low cristobalite (O2Si), (001) face, 8.6 Å slab; PBE+D3; ionization potential 7.84 eV [measured: O2Si (amorphous): ionisation energy = 9.4 eV]
2H-SSeW in P63mc, 2D sheet, 2L; HSE06 hybrid DFT (remark: doubtful); ionization potential 4.77 eV
CdMgTe2 in P3m1, (11-20) surface, 9.3 Å film; GGA-PBE; ionization potential 5.64 eV
Bi6SSe2Te6, 2D sheet; GGA-PBE; ionization potential 5.37 eV
Zn3SeTe2 in P3m1, (11-20) surface, 4.3 Å film; GGA-PBE; ionization potential 5.54 eV
GeSeSnTe(11-20) slab in R3m, 8.5 Å slab; HSE06 hybrid DFT; ionization potential 5.04 eV
InGaAlAs3 in P3m1, (11-20) surface, 8.2 Å film; r2SCAN meta-GGA; ionization potential 5.35 eV
Ge2SeTe(010) slab in Cm, 12.1 Å slab; DFT-LDA; ionization potential 5.11 eV